Calculated properties

MgCdSTe (R3m), Ag substituting for Cd (next to 1 S and 3 Te), 1 in 8
functional: DFT-r2SCAN
remark: doubtful: the moment doesn't fit the electron count, so bands are partly filled on this k-mesh
net spin magnetisation per cell: 0.556 μB
largest atomic spin magnetic moment: 0.101 μB

orthorhombic perovskite scandium aluminate, Ta at the Al position, 1 out of 8
functional: mBJ
net spin magnetisation per cell: 2 μB

monoclinic barium iridate (C2/m), Sn at the Ir position (site 2 of 4), 1 out of 6
functional: HSEsol
net spin magnetisation per cell: 3 μB
largest atomic spin magnetic moment: 0.521 μB

SbN₂F₅ (Immm), C at the N position, 1 out of 8
functional: r2SCAN+D3(BJ)-ATM
remark: doubtful: the cell isn't fully relaxed
net spin magnetisation per cell: 1 μB
largest atomic spin magnetic moment: 0.291 μB

SrHfV₂O₈ (P-1), neutral O monovacancy (site 2 of 3), calculated in a cell of 36 atoms
functional: MS0
remark: doubtful: the run may have ended in a false, metastable or unconverged electronic or spin state
net spin magnetisation per cell: 0.000 μB
largest atomic spin magnetic moment: 0.000 μB

Sr₂AlO₃H (I4mm), neutral Sr monovacancy (next to 4 H and 5 O), calculated in a cell of 35 atoms
functional: DFT (LDA)
remark: doubtful: the moment doesn't fit the electron count, so bands are partly filled on this k-mesh
net spin magnetisation per cell: 0.846 μB
largest atomic spin magnetic moment: 0.081 μB

CaMn2Bi2 (P-3m1), Ga substituting for Mn, 1 in 12
functional: DFT (LDA)
net spin magnetisation per cell: 5.937 μB
largest atomic spin magnetic moment: 4.556 μB

SrZnSbF (P4/nmm), neutral F monovacancy, calculated in a cell of 32 atoms
functional: DFT-PBEsol
remark: doubtful: the moment doesn't fit the electron count, so bands are partly filled on this k-mesh
net spin magnetisation per cell: 0.778 μB
largest atomic spin magnetic moment: 0.028 μB

Tl₂Sn₂S₃ (C2/c), In at the Sn position, 1 out of 8
functional: optB86b-vdW
net spin magnetisation per cell: 1.001 μB
largest atomic spin magnetic moment: 0.218 μB

Cu₂As₂ClF₉ (P1), dopants far apart
functional: r2SCAN+D3(BJ)
remark: not the ground state
net spin magnetisation per cell: 4 μB
largest atomic spin magnetic moment: 0.787 μB
defect pairing energy (negative when pairing is favourable): -0.105 eV

Si₂CN₄ (Aea2), Ni at the Si position, doped with 25% nickel
functional: DFT-PBEsol
net spin magnetisation per cell: 2.046 μB
largest atomic spin magnetic moment: 1.157 μB

iron trigallide (P4₂/mnm), Au at the Ga position (2-fold site), doped with 4.17% gold
functional: DFT-PBEsol
remark: doubtful: the moment doesn't fit the electron count, so bands are partly filled on this k-mesh
net spin magnetisation per cell: 1.604 μB
largest atomic spin magnetic moment: 0.545 μB

Ba₃TiFe₂O₉ (P-3m1), neutral Li interstitial defect, calculated in a cell of 30 atoms
functional: SCAN+rVV10
net spin magnetisation per cell: 17 μB
largest atomic spin magnetic moment: 3.570 μB

Sc4In3N7 (Imm2), O substituting for N (site 3 of 7), 1 in 14
functional: DFT-r2SCAN
remark: doubtful
net spin magnetisation per cell: 0.140 μB
largest atomic spin magnetic moment: 0.017 μB

orthorhombic magnesium metasilicate perovskite, Co at the Mg position, 1 out of 8
functional: MVS
net spin magnetisation per cell: 2.999 μB
largest atomic spin magnetic moment: 2.697 μB

ordered Ga₀.₇₅Al₀.₂₅N (I-42m), neutral Ga monovacancy (site 2 of 2), calculated in a cell of 32 atoms
functional: DD-r2SCANH
remark: doubtful
net spin magnetisation per cell: 0.500 μB
largest atomic spin magnetic moment: 0.095 μB